Computed values

Calculations on RePtFe₂ [C2/m, monoclinic] with HSE06 (remark: not the ground state; doubtful: it includes the strain energy of another functional's geometry) yield an E_mix (ref. ReFe and PtFe, both Pmma) of 68.69 meV atom⁻¹.